First-principles data

| Formula | Space group | Method | Bulk modulus [GPa] |
|---|---|---|---|
| Rb4IBr3 | Pm-3m, No. 221 | PBEsol | 13 |